Computed values

crystal & system & method & remark & shortest adsorbate–surface As–Ir distance [Å] & largest As(adsorbate)–Ir(surface) bond distance [Å] & height along the surface normal, measured from the adsorbate-free slab's topmost heavy atom [Å] \\
\hline
clean Ir(111) surface & As atom (bonded to 3 Ir of the surface) of reacted AsH3 (split into As (on Ir) and 3 × H (on Ir)), adsorption density 0.98 nm⁻² & r2SCAN+rVV10 & other products may be lower & 2.41 & 2.43 & 1.9 \\